When the reaction N-Hf(NEtMe)3* + NH3 → N-Hf(NH2)(NEtMe)2* + HNEtMe (co-reactant's ligand exchange; following N-H* + Hf(NEtMe)4 → N-Hf(NEtMe)3* + HNEtMe; the grafted Hf is bonded to one NH and one NH2 of the surface) on β-Si₃N₄(0001) with mixed NH₂ (6.0 per nm²) and NH (6.0 per nm²) termination (1.50 nm² supercell) is calculated with r²SCAN+rVV10, the length of the new Hf-N bond in the product is 2.02 Å.
We ran r²SCAN+rVV10 on the reaction N-H* + Hf(MeCp)2Me2 → N-Hf(MeCp)Me2* + MeCpH (Hf(MeCp)2Me2 = dimethylbis(methylcyclopentadienyl)hafnium) on AlN(0001) fully covered by NH₂ and NH₃ in a 3:1 ratio, one per top Al site (surface cell area 1.00 nm²) (remark: the polar slab has an unscreened field) and found that its length of the new Hf-N bond in the product is 2.34 Å.